When Pb substituting for Al (PbAl) in alpha-aluminium oxide (minimum-energy configuration at every charge state) is calculated with DFT-HSE06 (remark: not checked against measurements), the (+1/0) thermodynamic transition level above the valence band edge is 4.17 eV, the pressure coefficient of the (+1/0) transition level relative to the valence band maximum is 18 meV/GPa and the d(E_C − E_T)/dp, +1/0 level is 34 meV/GPa.
When adsorbed CHF3 on bare Al(111) (coverage 0.91 × 10¹⁴ cm⁻², molecular state) is calculated with r²SCAN+rVV10 (remark: this method missed its lab check), the adsorption energy, defined as E(adsorbate/surface) − E(surface) − E(free adsorbate) is -0.17 eV.